compound	space group	system	method	remark	result
B2 CoHf	Pm-3m	-	PET-OMat-S (machine-learned potential)	-	highest zone-centre vibration of the computed cell 162.8 cm⁻¹
Cr2MnSe4	P-1, triclinic	-3% biaxial strain parallel to (001), zero out-of-plane strain	DFT-r2SCAN	doubtful	highest zone-centre vibration of the computed cell 304.3 cm⁻¹; largest spin moment on one atom 4.317 μB; energy relative to the unstrained cell 19.39 meV/atom; mean in-plane stress, positive in tension -5.427 GPa